First-principles data

Calculations on gaseous Ge(OH)⁻ (triplet, anion of: hydroxogermanium) with ωB97X-D3(BJ) yield a zero-point energy of 0.322 eV.
Calculations on gaseous Rh(acac)(chd)⁺ (doublet, cation of: (acetylacetonato)(1,3-cyclohexadiene)rhodium) with ωB97X-D3(BJ) yield a zero-point energy of 6.549 eV.
Calculations on gaseous EtOH⁺ (doublet, cation of: ethanol) with ωB97X-D3(BJ) yield a zero-point energy of 2.123 eV.
Calculations on gaseous AlMe2(NSi2H6)⁻ (doublet, anion of: (disilylamido)dimethylaluminium) with ωB97X-D3(BJ) yield a zero-point energy of 3.479 eV.
With ωB97X-D3(BJ), we obtain for gaseous MoCl2(NCMe)2⁻ (quartet, anion of: bis(acetonitrile)dichloromolybdenum) (remark: a ground state's spin is unsure; the ion is at best metastable) a zero-point energy of 2.576 eV.
Calculations on gaseous MgBr(NH2)⁺ (doublet, cation of: amidobromomagnesium) with ωB97X-D3(BJ) yield a zero-point energy of 0.668 eV, a lowest harmonic wavenumber ν̃_min of 49 cm⁻¹ and a highest normal-mode frequency (harmonic) of 3514 cm⁻¹.
Calculations on gaseous Pd(acac) (name: (acetylacetonato)palladium) with ωB97X-D3(BJ) yield a zero-point energy of 3.074 eV.
With ωB97X-D3(BJ), we obtain for gaseous Mo(CO)5(PMe3)⁻ (doublet, anion of: pentacarbonyl(trimethylphosphine)molybdenum) (remark: more diffuse functions might bind the anion more; the ion is at best metastable) a zero-point energy of 4.169 eV.
With ωB97X-D3(BJ), we obtain for gaseous IrO2(OH)⁻ (doublet, anion of: hydroxodioxoiridium) a zero-point energy of 0.529 eV, a lowest harmonic wavenumber ν̃_min of 209 cm⁻¹ and a highest normal-mode frequency (harmonic) of 3822 cm⁻¹.
With ωB97X-D3(BJ), we obtain for gaseous RhCp(CO)(NMe3)⁻ (doublet, anion of: carbonyl(cyclopentadienyl)(trimethylamine)rhodium) a zero-point energy of 5.759 eV.
With ωB97X-D3(BJ), we obtain for gaseous [(AlBr3)2]⁺ (doublet, cation of: aluminium tribromide dimer) a zero-point energy of 0.236 eV, a lowest harmonic wavenumber ν̃_min of 46 cm⁻¹ and a highest normal-mode frequency (harmonic) of 556 cm⁻¹.
Calculations on gaseous RuCl3(OH)⁺ (doublet, cation of: trichloro(hydroxo)ruthenium) with ωB97X-D3(BJ) yield a zero-point energy of 0.499 eV, a lowest harmonic wavenumber ν̃_min of 109 cm⁻¹ and a highest normal-mode frequency (harmonic) of 3660 cm⁻¹.
Calculations on gaseous TeH(vinyl) (name: hydrido(vinyl)tellurium) with ωB97X-D3(BJ) yield a zero-point energy of 1.330 eV, a lowest harmonic wavenumber ν̃_min of 126 cm⁻¹ and a highest normal-mode frequency (harmonic) of 3239 cm⁻¹.
Calculations on gaseous TaCl5(py)⁻ (doublet, anion of: pentachloro(pyridine)tantalum) with ωB97X-D3(BJ) yield a zero-point energy of 2.655 eV.
With ωB97X-D3(BJ), we obtain for gaseous NbO(OH)2⁻ (singlet, anion of: dihydroxooxoniobium) a zero-point energy of 0.752 eV, a lowest harmonic wavenumber ν̃_min of 102 cm⁻¹ and a highest normal-mode frequency (harmonic) of 3931 cm⁻¹.
With ωB97X-D3(BJ), we obtain for gaseous Bi(OMe)2⁻ (singlet, anion of: dimethoxobismuth) a zero-point energy of 2.213 eV.